DFT results

At the HSE06 ΔSCF on r²SCAN geometries level, V_Al in B3 AlAs (charge -3, atom: As with 3 Al at 2.40 to 2.41 Å, 2.2 Å from the defect) (remark: such values missed their lab check) shows an As 3d binding energy shift with respect to the pristine bulk of -1.76 eV.
According to B2GP-PLYP-D3(BJ)//ωB97X-D3(BJ), the gas-phase dissociative electron attachment e⁻ + SnCl3(OPh) → SnCl3 + OPh⁻ (remark: not checked against measurements) has a thermochemical reaction threshold ΔE(0 K) of 0.16 eV.
According to r²SCAN+rVV10, the reaction HCOOH → O2CH* + H* (by O-H scission) on Cu(111) (clean surface) (in-plane cell area 0.88 nm²) (remark: not checked against measurements) has a reaction energy from the separated reactants to the adsorbed products of -1.17 eV.
According to DFT (PBEsol), Cu lattice sites left vacant at random in tetragonal Al₂Cu [I4/mcm] (9% of Cu sites, equivalent to 2.9 per 100 total lattice sites) has a minimum Cu–Cu nearest-neighbor distance of 2.39 angstrom, a smallest separation between any copper atom and its nearest aluminum neighbour of 2.46 angstrom and a minimum Al–Al nearest-neighbor distance of 2.68 angstrom.